Computed values

RhNi5In3Sn3 in Pmm2 / r2SCAN+rVV10 / density of states within about 0.4 eV of the Fermi level: 0.465 states/eV per atom
(100) GaAl₄AsSb₄ surface in Imm2, 6.4 Å film / PBEsol (remark: doubtful) / work function: 4.97 eV
CaZn in P6₃/mmc, Mg incorporated on the Ca sublattice (MgCa), 25% Mg / PBEsol / density of states within about 0.4 eV of the Fermi level: 0.632 states/eV per atom
Cs₂SrSn₂S₄ in C2/m / HISS+SOC / electron effective mass: 0.44 m_e
Ta₂VMoC₂ in P3m1, neutral vanadium antisite on the Mo site, 24-atom cell / r2SCAN / density of states within about 0.4 eV of the Fermi level: 0.407 states/eV per atom
Pd₄Zn₂GaSn in P4/mmm / HSE06 / density of states within about 0.4 eV of the Fermi level: 0.296 states/eV per atom
AgP₂VS₆, atomically thin sheet / r2SCAN+D3(BJ)-ATM (remark: not the ground state) / electron affinity: 5.54 eV
BaAgGa₃ in I4mm / LDA / density of states within about 0.4 eV of the Fermi level: 0.437 states/eV per atom